We ran HSE on Be on Ga's site in GaAl7N8 in Cm (an ordered alloy) (remark: not checked against measurements) and found that its zero phonon line (electron capture at charge 0) is 4.20 eV, its relaxation energy (electron capture at charge 0) is 1.17 eV, its mean phonon energy (electron capture at charge 0) is 64 meV, its lower bound on the Huang Rhys factor (electron capture at charge 0) is 18.4, its classical barrier to nonradiative capture (electron capture at charge 0) is 1.95 eV and its emission peak if radiative (electron capture at charge 0) is 3.03 eV.